| compound | space group | theory | result |
|---|---|---|---|
| Mg6In12Sn | No. 166 | r2SCAN meta-GGA | In 5s electron count per atom (filled states) 1.4; mean energy of the filled indium 5s states measured from the Fermi level -4.97 eV; In 5p electron count per atom (filled states) 2.1; mean energy of the filled indium 5p states measured from the Fermi level -3.21 eV; Sn 5s electron count per atom (filled states) 1.7; mean energy of the filled tin 5s states measured from the Fermi level -7.21 eV |
| Zr2TiNb | No. 225 | r2SCAN meta-GGA | Zr 4d electron count per atom (filled states) 3.1; mean energy of the filled zirconium 4d states measured from the Fermi level -1.37 eV; Ti 3d electron count per atom (filled states) 2.8; mean energy of the filled titanium 3d states measured from the Fermi level -1.00 eV; Nb 4d electron count per atom (filled states) 4.3; mean energy of the filled niobium 4d states measured from the Fermi level -1.46 eV |
| SrGaNbO5 | No. 15 | r2SCAN meta-GGA | O 2p electron count per atom (filled states) 5.0; centroid of the occupied O 2p PDOS (E_VBM = 0) -1.88 eV |
| Mg3Ir3CuGa2 | P-62m | r2SCAN meta-GGA | Ir 5d electron count per atom (filled states) 8.4; mean energy of the filled iridium 5d states measured from the Fermi level -2.61 eV; Cu 3d electron count per atom (filled states) 9.8; mean energy of the filled copper 3d states measured from the Fermi level -3.33 eV; Ga 4s electron count per atom (filled states) 1.2; mean energy of the filled gallium 4s states measured from the Fermi level -7.62 eV |
| InSbSe3 | No. 62 | r²SCAN+rVV10 | Se 4p electron count per atom (filled states) 4.5; centroid of the occupied Se 4p PDOS (E_VBM = 0) -2.19 eV |
| Na9GdSi4S12 | C2 | r2SCAN meta-GGA | Gd 5d electron count per atom (filled states) 1.7; Gd 4f electron count per atom (filled states) 7.1; centroid of the occupied Gd 4f PDOS (E_VBM = 0) -4.74 eV; Si 3p electron count per atom (filled states) 2.3; S 3p electron count per atom (filled states) 4.9; centroid of the occupied S 3p PDOS (E_VBM = 0) -1.99 eV |
| Ni3SnSe4 | No. 5 | r2SCAN meta-GGA | Ni 3d electron count per atom (filled states) 8.8; mean energy of the filled nickel 3d states measured from the Fermi level -1.96 eV; Sn 5s electron count per atom (filled states) 1.5; mean energy of the filled tin 5s states measured from the Fermi level -7.85 eV; Sn 5p electron count per atom (filled states) 2.0; Se 4p electron count per atom (filled states) 4.6 |
| Ba9Y2Si6O24 | No. 148 | r2SCAN meta-GGA | Ba 5p electron count per atom (filled states) 5.9; centroid of the occupied Ba 5p PDOS (E_VBM = 0) -10.52 eV; Y 4d electron count per atom (filled states) 1.3; centroid of the occupied Y 4d PDOS (E_VBM = 0) -3.17 eV; Si 3p electron count per atom (filled states) 0.9; centroid of the occupied Si 3p PDOS (E_VBM = 0) -3.36 eV |
| La6SnBi2Te3 | No. 12 | r²SCAN+rVV10 | La 5d electron count per atom (filled states) 2.0; La 4f electron count per atom (filled states) 0.2; mean energy of the filled lanthanum 4f states measured from the Fermi level -1.88 eV; Sn 5s electron count per atom (filled states) 1.3; mean energy of the filled tin 5s states measured from the Fermi level -6.87 eV; Sn 5p electron count per atom (filled states) 3.0 |
| YGaBr | No. 164 | r²SCAN+rVV10 | Br 4p electron count per atom (filled states) 5.3; mean energy of the filled bromine 4p states measured from the Fermi level -4.90 eV |
| Ca2Co6P5 | No. 139 | r2SCAN meta-GGA | Co 3d electron count per atom (filled states) 8.0; mean energy of the filled cobalt 3d states measured from the Fermi level -2.28 eV; P 3p electron count per atom (filled states) 3.9; mean energy of the filled phosphorus 3p states measured from the Fermi level -5.11 eV |
| ZnBi | No. 194 | r²SCAN+rVV10 | Zn 3d electron count per atom (filled states) 10; mean energy of the filled zinc 3d states measured from the Fermi level -7.82 eV; Bi 6s electron count per atom (filled states) 2.0; mean energy of the filled bismuth 6s states measured from the Fermi level -11.10 eV; Bi 6p electron count per atom (filled states) 3.7; mean energy of the filled bismuth 6p states measured from the Fermi level -2.97 eV |
| FeRu2(CO)6Cl6·3H2O | No. 2 | r²SCAN+U+rVV10 | Fe 3d electron count per atom (filled states) 6.2; centroid of the occupied Fe 3d PDOS (E_VBM = 0) -3.21 eV; Ru 4d electron count per atom (filled states) 6.8; centroid of the occupied Ru 4d PDOS (E_VBM = 0) -3.78 eV; H 1s electron count per atom (filled states) 0.4; centroid of the occupied H 1s PDOS (E_VBM = 0) -8.14 eV |
| BaLa4Ag5 | No. 123 | r2SCAN meta-GGA | Ag 4d electron count per atom (filled states) 9.8; mean energy of the filled silver 4d states measured from the Fermi level -5.03 eV |
| LaHfTaO6 | No. 163 | r2SCAN meta-GGA | Ta 5d electron count per atom (filled states) 2.3; centroid of the occupied Ta 5d PDOS (E_VBM = 0) -3.35 eV; O 2p electron count per atom (filled states) 4.9; centroid of the occupied O 2p PDOS (E_VBM = 0) -1.82 eV |
| Sc8CSe3S4 | No. 166 | r2SCAN meta-GGA | S 3p electron count per atom (filled states) 4.8; mean energy of the filled sulfur 3p states measured from the Fermi level -5.33 eV |